Calculated properties

Task: estimate the G0W0@ωB97X-D3(BJ)//ωB97X-D3(BJ) result for gaseous TaCl5(PMe3) (name: pentachloro(trimethylphosphine)tantalum) (remark: not checked against measurements).
Answer: ionisation energy of occupied level 13, counted from the highest, degenerate levels grouped 16.2 eV, ionisation energy of occupied level 14, counted from the highest, degenerate levels grouped 18.8 eV, ionisation energy of occupied level 15, counted from the highest, degenerate levels grouped 23.3 eV, ionisation energy of occupied level 16, counted from the highest, degenerate levels grouped 24.2 eV, ionisation energy of occupied level 17, counted from the highest, degenerate levels grouped 24.6 eV and ionisation energy of occupied level 18, counted from the highest, degenerate levels grouped 24.9 eV

Q: What does G0W0@ωB97X-D3(BJ)//ωB97X-D3(BJ) give for gaseous WO2(NMe2)2 (name: bis(dimethylamido)dioxotungsten) (remark: not checked against measurements)?
A: The ionisation energy of occupied level 13, counted from the highest, degenerate levels grouped is 15.8 eV, the ionisation energy of occupied level 14, counted from the highest, degenerate levels grouped is 16.0 eV, the ionisation energy of occupied level 15, counted from the highest, degenerate levels grouped is 16.4 eV, the ionisation energy of occupied level 16, counted from the highest, degenerate levels grouped is 20.6 eV, the ionisation energy of occupied level 17, counted from the highest, degenerate levels grouped is 23.4 eV and the ionisation energy of occupied level 18, counted from the highest, degenerate levels grouped is 27.0 eV.